Computed values

- Rb2YScS4 (P-3m1), (11-20) surface, 7.8 Å film: BEEF-vdW CBM depth below vacuum 2.42 eV
- CdHg2SSe2 (Cmc21), (100) surface, 12.8 Å film: hybrid DFT (HSE06) CBM depth below vacuum 4.63 eV
- TlOCl, sheet: hybrid DFT (HSE06) CBM depth below vacuum 6.18 eV
- GeSc$_4$Te$_4$ (C2/m, monoclinic), (110) surface, 15.1 Å slab: DFT (r2SCAN) CBM depth below vacuum 4.28 eV
- osmium bismuth selenide OsBiSe (P2$_1$/c, monoclinic), (010) surface, 6.4 Å slab: hybrid DFT (HSE06) CBM depth below vacuum 4.24 eV
- ordered Cd$_{0.5}$Zn$_{0.5}$Se$_{0.5}$Te$_{0.5}$ (Cc, monoclinic), (010) surface, 12.9 Å slab: DFT (PBEsol) CBM depth below vacuum 4.05 eV
- BaMoF6, (11-20) film, about 11 Å thick (on the ordered crystal's own axes), with Br for the outermost F: HISS CBM depth below vacuum 6.85 eV
- ordered InTe$_{0.5}$S$_{0.5}$, substitutional Se impurity at the S site (SeS) in a sheet, 1/9 substitution: HSE12 (remark: doubtful) CBM depth below vacuum 4.35 eV
- AgCl, (001) film, about 8 Å thick: DFT (PBEsol) CBM depth below vacuum 4.43 eV
- Sb$_2$SeTe$_2$ (P2$_1$/m, monoclinic), nanosheet, 3 monolayers: rVV10 CBM depth below vacuum 4.81 eV
- aluminum vanadium oxide Al$_2$V$_2$O$_7$ (C2/c, monoclinic), (001) surface, 14.5 Å slab: hybrid DFT (HSE06) CBM depth below vacuum 4.47 eV
- rubidium thallium gold iodide RbTlAu$_2$I$_4$ (I222, orthorhombic), (001) surface, 4.3 Å slab: HISS+SOC CBM depth below vacuum 2.73 eV
- cadmium iodide CdI$_2$ (P$\bar{3}$m1, trigonal), nanosheet, layer number N = 1: HISS+SOC CBM depth below vacuum 3.50 eV
- SnPtS2Se2 (C2/m), sheet, 2 layers: DFT-LDA CBM depth below vacuum 5.17 eV
- HgZn2S2Se (P3m1), (11-20) surface, 7.9 Å film: DFT-LDA CBM depth below vacuum 4.38 eV
- HfZrS2Se2 (C2/m), sheet, 2 layers: rVV10 CBM depth below vacuum 5.28 eV